DFT results

Within harmonic transition-state theory on RPBE//rev-vdW-DF2, the reaction CHNH* → CNH* + H* on Si-terminated C54-TiSi2(111) (remark: the surface itself rearranges) is found to have a log10 kb (s⁻¹ per site, unit coverages) at 300 °C of 8.6.
WOI4* dissociation to WI4* + O* at the (110) surface of tungsten was studied in harmonic transition-state theory on rev-vdW-DF2 (remark: this method missed its lab check on barriers; no saddle, as the path falls straight to the products; a reactant or product has no intact minimum; further bonds break past the saddle), where its log10 kb (s⁻¹ per site, unit coverages) at 300 °C equals 4.4.